Simulation summary

Formula & Case & Theory & Remark & Result \\
\hline
magnesium-doped InAlP$_2$ (P-4m2) containing 6.8×10²⁰ cm⁻³ of substitutional Mg_In (6.25% of that sublattice) & ordered alloy supercell, periodic charge-neutral doping, pristine r2SCAN lattice constants, SOC not included & TASK on r²SCAN geometries & not checked against measurements & Fermi level below the valence band edge (undoped host with as many holes in jellium) 0.218 eV \\
F-43m BP with [Be_B] = 2.7×10²¹ cm⁻³ (6.25% of B sites) & periodic neutral impurities, r2SCAN lattice of the undoped host, spin-orbit coupling neglected & LAK on r²SCAN geometries & not checked against measurements; the Fermi level is uncertain & Fermi level below the valence band edge 0.505 eV; Fermi level below the conduction band edge 2.170 eV \\
AlSb:Si (F-43m, N_Si = 2.7×10²⁰ cm⁻³, 1.56% of Sb sites) & periodic impurity array (q = 0), undoped r2SCAN+rVV10 latt. params., w/o SOC & LAK on r²SCAN geometries & not checked against measurements & Fermi level below the valence band edge (undoped host with as many holes in jellium) 0.115 eV \\
GaP:Ge (F-43m, N_Ge = 7.7×10²⁰ cm⁻³, 3.12% of P sites) & periodic neutral impurities, r2SCAN lattice of the undoped host, spin-orbit coupling neglected & r2SCAN meta-GGA & not checked against measurements & Fermi level below the valence band edge (undoped host with as many holes in rigid bands) 0.216 eV; density of states at the Fermi level (undoped host with as many holes in rigid bands) 5.5e+21 per eV per cm³ \\
CdTe (F-43m) with Na on 1.56% of the Cd sites (2.3×10²⁰ cm⁻³) & periodic array of neutral dopants, at the undoped r2SCAN+rVV10 lattice, no spin-orbit coupling & TASK on r²SCAN geometries & not checked against measurements & Fermi level below the valence band edge (undoped host with as many holes in rigid bands) 0.081 eV; density of states at the Fermi level (undoped host with as many holes in rigid bands) 4.3e+21 per eV per cm³ \\
magnesium-doped GaAlAs$_2$ (P-4m2) containing 6.8×10²⁰ cm⁻³ of substitutional Mg_Ga (6.25% of that sublattice) & ordered alloy supercell, periodic charge-neutral doping, pristine r2SCAN lattice constants, SOC not included & TASK on r²SCAN geometries & not checked against measurements & Fermi level below the valence band edge 0.180 eV; Fermi level below the conduction band edge 2.189 eV \\
Ge (Fd-3m) with Mg on 0.781% of the Ge sites (3.4×10²⁰ cm⁻³) & periodic array of neutral dopants, at the undoped r2SCAN lattice, no spin-orbit coupling, conduction band edge taken at L & TASK on r²SCAN geometries & not checked against measurements; the band is ill-defined at some k-points & Fermi level below the valence band edge 0.278 eV; Fermi level below the conduction band edge 0.953 eV \\
F-43m ZnTe with [Sb_Te] = 1.1×10²¹ cm⁻³ (6.25% of Te sites) & periodic impurity array (q = 0), undoped r2SCAN+rVV10 latt. params., w/o SOC & TASK on r²SCAN geometries & not checked against measurements & Fermi level below the valence band edge 0.201 eV; Fermi level below the conduction band edge 2.689 eV \\
magnesium-doped GaAlAs$_2$ (P-4m2) containing 3.4×10²⁰ cm⁻³ of substitutional Mg_Ga (3.12% of that sublattice) & ordered alloy supercell, periodic charge-neutral doping, pristine r2SCAN lattice constants, SOC not included & r2SCAN meta-GGA & not checked against measurements & Fermi level below the valence band edge (undoped host with as many holes in jellium) 0.121 eV \\
2H-MoSe$_2$ (space group P63/mmc) with V replacing 4.17% of the Mo atoms (6.7×10²⁰ cm⁻³) & layered bulk, neutral dopants in a periodic supercell, undoped r2SCAN+rVV10 lattice parameters, without SOC & HSE06 on r²SCAN+rVV10 geometries & not checked against measurements & Fermi level below the valence band edge (undoped host with as many holes in rigid bands) 0.303 eV; density of states at the Fermi level (undoped host with as many holes in rigid bands) 5e+21 per eV per cm³ \\
InAs:Sn (F-43m, N_Sn = 5.6×10²⁰ cm⁻³, 3.12% of As sites) & periodic impurity array (q = 0), undoped r2SCAN+rVV10 latt. params., w/o SOC & TASK on r²SCAN geometries & not checked against measurements & Fermi level below the valence band edge (undoped host with as many holes in jellium) 0.187 eV \\
thallium-doped Si$_3$Ge (P-4m2) containing 3.8×10²⁰ cm⁻³ of substitutional Tl_Ge (3.12% of that sublattice) & ordered alloy supercell, periodic charge-neutral doping, pristine r2SCAN lattice constants, SOC not included & TASK on r²SCAN geometries & not checked against measurements & Fermi level below the valence band edge (undoped host with as many holes in rigid bands) 0.209 eV; density of states at the Fermi level (undoped host with as many holes in rigid bands) 3e+21 per eV per cm³ \\